Simulation summary

MnCr₂O₄ (manganese chromite) (space group I4₁md) | vdW-DF-cx | largest atomic spin magnetic moment 4.150 Bohr magnetons
BiSb3Se2Te4 (space group P1), neutral Bi-on-Sb antisite (site 2 of 3), 30-atom cell, from the pure elements | PBE+D3(BJ) | formation energy E_f -0.3 eV
Fe₂B (diiron boride) (space group I4/mcm), (101) surface, 6.4 Å thick film | DFT-r2SCAN | total magnetic moment per atom 1.6 μ_B/atom
Ta₄MnS₈ (space group P6₃/mmc), neutral missing Ta atom (site 2 of 2), relative to the pure elements, supercell of 26 atoms | PET-OMat-S (machine-learned potential) | formation energy E_f 4.9 eV